DFT-r2SCAN run on Cu2F4Li (No. 11) finished: hole effective mass along [10−1] = 9.1 mₑ
DFT-r2SCAN run on MoRuTi6 (No. 139) finished: abs(CQ) for Ru = 17.0 MHz, highest NQR transition frequency for Ru = 5.10 MHz